Calculated properties

1. tetragonal AlGa2In2Sb5 in I-4m2, no. 119: r²SCAN+D3(BJ) hole effective mass m_h* harmonically averaged over directions 0.073 m0
2. rhombohedral Ti2HfLa4O12 in R-3, no. 148: r2SCAN meta-GGA hole effective mass m_h* harmonically averaged over directions 1.280 m0, ΔH_mix relative to La4Ti3O12 (R-3) and La4Hf3O12 (R-3) 9.888 meV atom⁻¹
3. triclinic HgCdMg2TeSe3 in P1, no. 1: DFT (PBEsol) hole effective mass m_h* harmonically averaged over directions 0.262 m0, Hill shear modulus 14.14 GPa, isotropic Young's modulus in the Voigt–Reuss–Hill (VRH) scheme 38.49 GPa, highest Γ-point phonon frequency of the simulation cell 284.0 cm^-1, ΔH_mix relative to Mg2CdHgTe4 (I-4) and Mg2CdHgSe4 (I-4) 6.528 meV atom⁻¹, Poisson's ratio (Voigt–Reuss–Hill average) 0.361
4. PbTiO3 in P21/m: r2SCAN meta-GGA hole effective mass m_h* harmonically averaged over directions 1.190 m0
5. MgHgSe2 in C2/c: DFT (PBEsol) hole effective mass m_h* harmonically averaged over directions 0.528 m0
6. tetragonal RbCsH2Br4 in I422, no. 97: r2SCAN meta-GGA (remark: doubtful) hole effective mass m_h* harmonically averaged over directions 1.230 m0
7. tetragonal Hg4BeS5 in I-4, no. 82: r2SCAN meta-GGA hole effective mass m_h* harmonically averaged over directions 0.224 m0
8. tetragonal Ga2SrS4 in I422, no. 97: DFT-LDA hole effective mass m_h* harmonically averaged over directions 0.794 m0, Hill shear modulus 28.50 GPa, isotropic Young's modulus in the Voigt–Reuss–Hill (VRH) scheme 71.29 GPa, elastic stiffness constant C11 75.69 GPa, elastic stiffness constant C12 27.78 GPa, elastic stiffness constant C13 26.02 GPa